half-Heusler TiPtGe in F-43m, +2.4% biaxial strain in the (110) plane, other dimensions held | HSE | calculated VBM–CBM gap 1.4 eV
K2SnCl4I2 in I4/mmm | GGA-PBEsol | extinction coefficient k at 193 nm 1.076
VMoMnGe in F-43m | SOGGA (remark: not the ground state) | compression modulus 209 GPa
CuCo5 in Cmmm | MVS | net spin moment 1.6 μ_B/atom
CH4As2O in P-421m, at 3 GPa | rVV10 | V/N 13 A^3/atom
Ir8Ni3 in C2/m, -0.75% uniaxial strain along [001] | r²SCAN | V/N 13 A^3/atom
SnMoS4 in I41md | PBEsol+DMFT | largest paramagnetic-state d-shell local moment at long times 0.672 Bohr magnetons | maximum equal-time d-shell moment 1.888 Bohr magnetons | mass enhancement factor 1.454
Ge3SiC4 in P-6m2, +2% uniaxial strain along [11-20], other dimensions held | r²SCAN+rVV10 | electron effective mass 0.37 m0